Y3Pt2P2 (space group R-3m, rhombohedral) was studied in r2SCAN+rVV10, where its volume equals 22.5 A^3/atom.
Within HSE06+D3, Ag2ReCl6 (space group R-3, rhombohedral) is found to have a theoretical bandgap energy of 2.54 eV.
Pt2RhGe (space group Fmmm, orthorhombic) was studied in r2SCAN meta-GGA, where its shear modulus equals 49 GPa and its E equals 138 GPa.
Measurements on Bi2Te3 (R-3m) find a density of 7.642 g/cm³ (tellurobismuthite, natural mineral, Dahlonega). rhombohedral Bi2Te3 (space group R-3m) was studied in r2SCAN+D4, where its density equals 7.50 g/cc and its energy above the convex hull of competing phases equals -64 meV atom⁻¹.
Within r2SCAN meta-GGA, CsCuZnP4 (space group I-4m2, tetragonal) (without spin polarization) is found to have a volume of 20.5 A^3/atom.
Within r2SCAN+rVV10, Zr2OCl (space group P-3m1, trigonal) is found to have a volume of 16.7 A^3/atom.
Within r2SCAN meta-GGA, Fe2TaIn (space group Fm-3m, cubic) (without spin polarization) is found to have a compression modulus of 219 GPa.
Sr2NCl (space group R-3m, rhombohedral) was studied in HSE06 hybrid DFT, where its theoretical smallest valence-to-conduction band separation at the same k-point equals 2.92 eV.